Simulation summary

Task: estimate the the study of a defect (r2SCAN, against HSE06's band edges) result for a P interstitial (Pᵢ) in InAlN₂ (Pmc2₁, #26).
Answer: defect's formation energy in mid-gap, under the growth that favours it 4.74 eV and interstitial's formation energy in mid-gap, from its element 3.43 eV

Q: What does the study of a defect (r2SCAN+rVV10, against HSE06's band edges, with one trapped carrier's self-interaction removed) give for a Bi interstitial (Biᵢ) in PdSiSe₃ (C2/m, #12)?
A: The defect's formation energy in mid-gap, under the growth that favours it is 1.64 eV and the interstitial's formation energy in mid-gap, from its element is 0.90 eV.